Calculated properties

formula	symmetry	case	theory	remark	work function φ [eV]
CoAu3Al6	P3m1, #156	(11-20) surface, slab thickness = 8.5 Å	DFT-PBEsol	-	4.66
TaPd2	Immm, #71	(010) surface, slab thickness = 9.6 Å	r²SCAN+SOC	-	4.51
LaYNiCu	Amm2	(110) surface, 8.5 Å film	DFT-PBEsol	-	2.56
In2Ga6Se7S	-	point defect Br(Se) (site 1 of 7) in a sheet, 1 in every 14 substituted	DFT-r2SCAN	doubtful	3.85
VWMoRu	F-43m, #216	(110) surface, slab thickness = 8.7 Å	r²SCAN+SOC	-	4.80
La5YSb6	C2/m	(010) surface, 20.4 Å film	DFT-r2SCAN	-	3.55
W4Mo	I4/m	(100) surface, 7.0 Å film	r²SCAN+rVV10	-	4.36
Pb4SnS5	C2/m, #12	(010) surface, slab thickness = 6.2 Å	DFT-r2SCAN	-	3.80
Ag3Al7	-	slab model of the (110) surface, ~12 Å slab cut parallel to the {551} planes of the cubic parent structure	TM	-	4.10
SrMgAgZn	R3m	(11-20) surface, 7.0 Å film	BEEF-vdW	-	3.41
V3S2	-	sheet	DFT (LDA)	-	4.57
Sc2ZrO	P63/mmc, #194	(11-20) surface, slab thickness = 4.7 Å	DFT-PBEsol	-	3.15
ZrTa2Nb3	P4/mmm, #123	(110) surface, slab thickness = 4.7 Å	DFT-r2SCAN	-	4.39
PtAg3Zn4	P4/mmm, #123	(110) surface, slab thickness = 4.1 Å	DFT-PBEsol	doubtful	4.51
Hf4ZrC2N3	C2/m, #12	(110) surface, slab thickness = 9.1 Å	DFT-HSE06	-	3.86
Pd8Si2S	C2/m	(110) surface, 7.6 Å film	TM	doubtful: the cells may differ in a second way, such as a distortion that only some of them made, so their differences needn't come from the stated change	4.87